1. ordered Mg<sub>0.4</sub>Zn<sub>0.6</sub>O [#139]: LDA atomic volume 9.3 Å³/atom
2. Pt<sub>2</sub>FePd<sub>5</sub> [#139]: HSE06 magnetization M 0.77 μ_B/atom